Simulation summary

trigonal BaY2Se3 (P-3m1) was studied in WC, where its computed energy band gap equals 0.00 eV. Within GW (G₀W₀@PBE), cubic Cs2NaAlF6 (Fm-3m) is found to have a computed energy band gap of 10.46 eV. orthorhombic ordered Ta0.5Nb0.5 (Cmme) (on the lattice of TaW) was studied in HSEsol, where its computed energy band gap equals 0.00 eV. Within optB88-vdW, hexagonal ordered Mo0.5W0.5N (P-6m2) (on the lattice of ZrWN2) is found to have a computed energy band gap of 0.00 eV. rhombohedral Cd2Fe3Si (R-3m) was studied in HSE12s, where its computed energy band gap equals 0.00 eV. monoclinic LaThSe4Cl4 (C2) was studied in optPBE-vdW, where its computed energy band gap equals 0.00 eV. Within CAM-B3LYP, orthorhombic ordered Ge0.5Si0.5O2 (Pmmm) is found to have a computed energy band gap of 8.52 eV. Within r2SCAN, phase III KNO3 (+1% biaxial strain in the (10-10) plane, other dimensions held) is found to have a computed energy band gap of 3.53 eV.